We ran r²SCAN+rVV10 on the etch step (*O)2Si(OH)2 + H3PO4(g) → (*O)Si(OH)2(OPO(OH)2) + *OH (H3PO4 breaking the Si-O back bond) on α-quartz SiO₂(0001) surface with 9.7 geminal OH groups per nm² (1.44 nm² cell) (remark: charges from the smooth valence density) and found that its net Bader charge on the atoms originating from the gas at the transition state is -0.17 e and its Σq_Bader (gas-derived atoms, products adsorbed) is -0.13 e.
When the reaction HfCl4 → HfCl3* + Cl* (dissociative adsorption) on pristine amorphous HfO₂ (1.19 nm² cell) is calculated with r²SCAN+rVV10 (remark: one patch of a glass that a learned potential made; charges from the smooth valence density), the total Bader charge of the atoms that came from the gas (at the transition state) is -0.10 e and the total Bader charge of the atoms that came from the gas (with the products adsorbed) is -0.12 e.
When the etch step Cl2(g) → Cl (on 1 O) + Cl (on 3 Y) (Cl2 breaking its Cl-Cl bond) on adsorbate-free bixbyite Y₂O₃(111) (1.94 nm² cell) is calculated with r²SCAN+rVV10 (remark: charges from the smooth valence density), the Σq_Bader (gas-derived atoms, products adsorbed) is -0.72 e.
When the etch step *AlCl + HCl(g) → *AlCl-Cl + H (on 1 N) (HCl splitting its H-Cl bond; once the site has reacted with 1 HCl) on clean AlN(101̄0) (0.93 nm² cell) is calculated with r²SCAN+rVV10 (remark: the saddle covers only a later part of the step; charges from the smooth valence density), the net Bader charge on the atoms originating from the gas at the transition state is -0.42 e.
We ran r²SCAN+rVV10 on the etch step (*N)2(*NH)SiF + HF(g) → (*N)2SiF2···*NH2 (HF adding across the Si-N back bond (to *NH)) on β-Si₃N₄(0001) surface with 6.0 F atoms and 6.0 NH groups per nm² (1.50 nm² cell) (remark: charges from the smooth valence density) and found that its net Bader charge on the atoms originating from the gas at the transition state is -0.19 e and its Σq_Bader (gas-derived atoms, products adsorbed) is -0.33 e.
When the etch step *AlCl + HCl(g) → *AlCl-Cl + H (on 1 Cl) (HCl splitting its H-Cl bond) on chlorinated (0001) face of α-phase Al₂O₃ with surface densities of 5.1 nm⁻² for terminal Cl and 5.1 nm⁻² for μ-OH (1.37 nm² cell) is calculated with r²SCAN+rVV10 (remark: charges from the smooth valence density), the net Bader charge on the atoms originating from the gas at the transition state is -0.16 e.
When the etch step *GaF2 + HCl(g) → *GaF2-Cl + H (on 1 F) (HCl splitting its H-Cl bond) on fluorinated β-Ga2O3(010), with 2.9 terminal F and 8.7 bridging F per nm² (at a site with one Ga that starts bonded to F at 1.75, F at 1.99, O at 1.87, O at 1.87 and O at 2.05 Å, 1.37 nm² cell) is calculated with r²SCAN+rVV10 (remark: the path only exchanges a proton, and ends with the molecule whole; the surface is metastable, as it has a lower form; charges from the smooth valence density), the net Bader charge on the atoms originating from the gas at the transition state is 0.05 e and the Σq_Bader (gas-derived atoms, products adsorbed) is 0.19 e.
We ran r²SCAN+rVV10 on the etch step *ZrF5 + HF(g) → *ZrF5-F + H (on 1 O) (HF splitting its H-F bond) on fluorinated monoclinic ZrO2(-111), with 18.0 F per nm² (1.33 nm² cell) (remark: a surface atom is also pulled from its site; the surface is metastable, as it has a lower form; charges from the smooth valence density) and found that its Σq_Bader (gas-derived atoms, products adsorbed) is 0.09 e.
When the reaction AlCl3 → AlCl2* + Cl* (dissociative adsorption) on pristine amorphous InGaZnO₄ (1.16 nm² cell) is calculated with r²SCAN+rVV10 (remark: one patch of a glass that a learned potential made; charges from the smooth valence density), the total Bader charge of the atoms that came from the gas (at the transition state) is 0.25 e and the total Bader charge of the atoms that came from the gas (with the products adsorbed) is 0.30 e.
We ran r²SCAN+rVV10 on the etch step HCl(g) → Cl (on 1 Ga) + H (on 1 As) (HCl splitting its H-Cl bond, starting over Ga and As) on clean In₀.₅Ga₀.₅As(110) (1.46 nm² cell) (remark: the alloy is an ordered stand-in; charges from the smooth valence density) and found that its Σq_Bader (gas-derived atoms, products adsorbed) is -0.80 e.
We ran r²SCAN+rVV10 on the etch step (*C)2SiF2 + HF(g) → (*C)SiF3 + *CH (HF breaking the Si-C back bond; once the site has reacted with 1 HF) on 4H-SiC(0001), with one H on each top Si atom (0.98 nm² cell) (remark: on the hexagonally stacked one of this polytype's two terraces; charges from the smooth valence density) and found that its net Bader charge on the atoms originating from the gas at the transition state is -0.25 e.
We ran r²SCAN+rVV10 on the etch step HF(g) → F (on 1 In) + H (on 1 O) (HF splitting its H-F bond, starting over In and O) on hydroxylated bixbyite In2O3(111), with 3.4 bridging OH per nm² (1.78 nm² cell) (remark: charges from the smooth valence density) and found that its Σq_Bader (gas-derived atoms, products adsorbed) is -0.12 e.